DFT results

## triclinic C$_{9}$H$_{8}$BrNO$_{2}$ [P-1]
rVV10 results
direction-averaged hole mass m$_{h}$ (harmonic mean): 1.494 m_e

## C7H4BrNS [P2_1, monoclinic], at 1.5 GPa
rVV10 results
direction-averaged hole mass m$_{h}$ (harmonic mean): 2.554 m_e

## tetragonal LuTaN$_{2}$O [P4mm], at 10 GPa
WC results
direction-averaged hole mass m$_{h}$ (harmonic mean): 0.420 m_e

## triclinic C$_{2}$H$_{6}$N$_{10}$O$_{2}$ [P-1], -1% biaxial strain in the (001) plane
r2SCAN+D3(BJ) results
remark: doubtful
direction-averaged hole mass m$_{h}$ (harmonic mean): 4.598 m_e